Computed values

| Formula | Case | Theory | Remark | Result |
|---|---|---|---|---|
| reaction [CH3][N]1[SiH]2[N]([CH3])[C]12[CH3]* → [CH3][N]1[Si]2[N]([CH3])[C]12[CH3]* + H* on Co(0001) | - | rev-vdW-DF2 | not checked against measurements | ΔEr (each adsorbed species calculated separately) -0.24 eV |
| HfO2 (monoclinic, (001) orientation) on SiO2 (amorphous) | Hf atom (bonded to 6 O at 2.07 to 2.53 Å and 1 Hf at 3.24 Å; 1.7 Å from the defect's centre; 1.4 Å into the monoclinic HfO2 from the interface) at an O vacancy (charge 0; 0.7 Å into the monoclinic HfO2 from the interface) in a stack | HSE06 ΔSCF | atoms' shifts narrowly missed their lab check; one small model of the interface; the frozen core made Hf's shifts 21% too large in test molecules | Hf 4f BE shift vs. the same atom without the defect -0.56 eV |